Computed values

Calculations on BeHg3Se2Te2 (space group Cmm2) with PBEsol yield a volume of 28 Å³ per atom.
With PBEsol, we obtain for W2MnPd9 (space group No. 123) a polycrystalline transverse sound velocity of 2.588 km s⁻¹ and a Debye characteristic temperature from elastic data of 353.1 K.